## amorphous In-Ga-Zn oxide (In:Ga:Zn = 3:1:1), O atom (bonded to 2 Ga and 1 Zn; 3.74 Å from the defect) at interstitial H (charge -1; as H on metal; nearest metals In at 1.9 Å, In at 2.0 Å, In at 2.7 Å, Zn at 2.9 Å and In at 3.2 Å)
LAK on r2SCAN geometries results
remark: such values missed their lab check; a learned potential made the glass; usually not the lowest form at this charge; includes a lasting rearrangement of the glass
¹⁷O quadrupole coupling constant (C_Q): 3.98 MHz

## In-Zn-O in the amorphous phase (In:Zn at. ratio 1:5), O atom (bonded to 1 In and 3 Zn; 3.45 Å from the defect) at interstitial H (charge +1; as a hydroxyl; nearest metals Zn at 2.4 Å, Zn at 2.5 Å, Zn at 2.6 Å, Zn at 2.6 Å and Zn at 2.7 Å)
LAK on r2SCAN geometries results
remark: such values missed their lab check; a learned potential made the glass; includes a lasting rearrangement of the glass
¹⁷O quadrupole coupling constant (C_Q): 2.03 MHz

## low-density a-InGaZnO4 (ρ = 5.24 g/cm³), In atom (bonded to 6 O; 3.88 Å from the defect) at interstitial H (charge +1; as a hydroxyl; nearest metals Zn at 2.5 Å, Zn at 2.6 Å, Zn at 2.6 Å, In at 2.7 Å and In at 3.2 Å)
r2SCAN results
remark: not checked against measurements; a learned potential made the glass; includes a lasting rearrangement of the glass; without the cell's charged background, about 0.2 eV higher per unit of positive charge; with the core hole its sign may differ
In 1s binding energy shift without final-state effects, relative to the In average in the defect-free film: -0.13 eV
initial-state indium 1s core-electron binding energy minus that of the same atom without the defect: 0.12 eV

## GaN, Ga on the N site, charge +3, spin 1/2, about Cs symmetry, nucleus: N with 4 Ga at 1.89 to 1.97 Å, 4.21 Å from the atom with the most spin
HSE06 results
remark: this charge is never the stable one
smallest-magnitude principal value of the ¹⁴N hyperfine tensor: 2.70 MHz
¹⁴N HFC principal value Aii (second largest in magnitude): 2.74 MHz
principal ¹⁴N hyperfine coupling constant of largest magnitude: 4.89 MHz
core-polarization contribution to the ¹⁴N isotropic hyperfine coupling constant: -0.62 MHz

## the gas-phase reaction SeMe(hmds) → SeMe + hmds, hmds: bis(trimethylsilyl)amido
a collision-limit estimate on r2SCAN-D4//PBE0-D3(BJ) results
remark: not checked against measurements
log10 of the upper limit to the high-pressure-limit rate constant (s⁻¹) at 200 °C: -6.1
log10 of the upper limit to the high-pressure-limit rate constant (s⁻¹) at 300 °C: -1.6
log10 of the upper limit to the high-pressure-limit rate constant (s⁻¹) at 400 °C: 1.5

## Mo at an Ta site in a-Cu50Ta50, mean over sites
r2SCAN results
remark: this method missed its lab check; a learned potential made the glass; some hops don't start from their lowest state; only 2 sites gave a value; sites were chosen for an easy hop of the host's atom
relative activation energy for vacancy hopping vs Ta (barrier difference less binding): 0.60 eV

## gas-phase reaction [AlMe2Et]2 → 2 AlMe2Et
a collision-limit estimate on CCSD(T)//PBE0-D3(BJ) results
remark: not checked against measurements
log10 of the upper limit to the high-pressure-limit rate constant (s⁻¹) at 200 °C: 12.7

## interstitial proton attached to O at the 180° domain wall lying in the (010) plane of the polar o-phase (Pca2₁) of Hf0.5Zr0.5O2, with the tetragonal pattern reversed and the polar layers in register, which is locally Pbca, cations ordered in planes that alternate along c, charge +1, defect at (0.25, 0.75, 0.25) of the non-polar parent's cell, 3-fold O site, one defect per 53 Å² of wall
r2SCAN+rVV10 results
distance from H to its nearest bonded neighbor at the lowest-energy domain-wall site: 0.97 angstrom
Bader charge of H at its most stable site at the domain wall: 0.57 e
shortest bond length of H in the energetically favored domain: 0.97 angstrom
QB(H), lower-energy domain: 0.57 e

## He–Rb pair (neutral atoms, isolated), lowest electronic state found, head-on collision, by centre-of-mass energy
scalar-relativistic r2SCAN results
remark: not checked against measurements
minimum internuclear distance at a collision energy of 1 eV: 1.964 angstrom
minimum internuclear distance at a collision energy of 3 eV: 1.643 angstrom
minimum internuclear distance at a collision energy of 10 eV: 1.290 angstrom
minimum internuclear distance at a collision energy of 30 eV: 0.952 angstrom
minimum internuclear distance at a collision energy of 100 eV: 0.642 angstrom
minimum internuclear distance at a collision energy of 300 eV: 0.4294 angstrom

## gas-phase dissociation SiMe3(OMe) → SiMe2(OMe) + CH3
CCSD(T)//ωB97X-D3(BJ) results
remark: not checked against measurements
bond dissociation energy D_0: 3.98 eV

## the aqueous equilibrium [InF2(H2O)4]⁺ + F⁻ ⇌ [InF3(H2O)3] + H2O
r2SCAN-D4/SMD//B3LYP-D4 with 12 explicit outer waters results
remark: the same calculation in ωB97M-V/SMD missed its lab check; the method's mean absolute error on like measurements is 1.9 log units
lg K for complex formation at 25 °C: 2.2

## HfO2 [Pca21, No. 29], Hf monovacancy, charge -1, spin 1/2, about C1 symmetry
HSE06 results
remark: the state is in doubt; the electron may be partly the host's own
integrated spin density summed over all Hf sites: 0.01 electrons
integrated spin density summed over all O sites: 0.99 electrons

## wurtzite AlN with Nd on 25% of the cation sites, stress-free, one quasi-random Al36Nd12N48 cell, uniform polarization reversal through the layered hexagonal structure
LDA results
remark: the same calculation in r2SCAN+rVV10 missed its lab check; real films switch at far lower fields
intrinsic Ec from the steepest slope of the path (forward): 39.1 MV/cm
intrinsic coercive field from the maximum slope of the switching path, backward: 35.6 MV/cm

## GeH4/β-Ga2O3(010) (clean surface), coverage 0.73 per nm², intact
r2SCAN+rVV10 results
remark: the surface is metastable, as it has a lower form; at best metastable, as a reacted form is lower in r2SCAN+rVV10
q_ads (Bader, net): 0.13 e
adsorbate-induced shift of the vacuum level: -0.65 eV

## gas-phase dissociative ionization e⁻ + Ir(hfac)(CO) → Ir(CO)⁺ + hfac + 2 e⁻, hfac: hexafluoroacetylacetonato
B2GP-PLYP-D3(BJ)//ωB97X-D3(BJ) results
remark: not checked against measurements
thermochemical reaction threshold ΔE(0 K): 12.66 eV

## W(NtBu)2(NMe2)2 adsorbed on TiN(111), with a full layer of O in the places of the next N, coverage 0.68 per nm², intact
r2SCAN+rVV10 results
remark: not checked against measurements; an idealized termination; a bond of the surface opens
E_slab+ads − E_slab − E_ads,free: -1.82 eV